Simulation summary

- h-boron nitride [P6_3/mmc, No. 194], Vac_B–Si_B center, at the measured lattice, charge -3, spin 1/2, about C1 symmetry, nucleus: B with 3 N at 1.42 to 1.47 Å, 3.23 Å from the atom with the most spin: PBEsol on HSE06 geometries a_iso(¹¹B) -0.10 MHz, ¹¹B anisotropic hyperfine constant b (A∥ = a + 2b) 1.17 MHz, ¹¹B quadrupolar coupling constant C_Q 3.28 MHz, spin-up minus spin-down electron count in the atom's Voronoi cell 0.044 electrons